DFT results

| crystal | symmetry | functional | isotropic modulus of rigidity [GPa] | effective isotropic Young modulus Y [GPa] | isotropic Poisson ratio ν | elastic stiffness constant C11 [GPa] | elastic stiffness constant C12 [GPa] | elastic stiffness constant C13 [GPa] | measured |
|---|---|---|---|---|---|---|---|---|---|
| rock-salt RbF | Fm-3m | revPBE+D3 | 12.8 | 32.5 | 0.268 | 49.4 | 10.3 | 10.3 | shear modulus 12.7 GPa, Young's modulus 33.35 GPa (NaCl structure, polycrystal, 298 K, Voigt-Reuss-Hill average of single-crystal constants, from single-crystal elastic constants), Poisson's ratio 0.299 (NaCl structure, polycrystal, 298 K, Voigt-Reuss-Hill average of single-crystal constants, from single-crystal elastic constants), C11 55.3 GPa (295 K), C12 14.49 GPa (NaCl type, single crystal, 300 K, adiabatic) |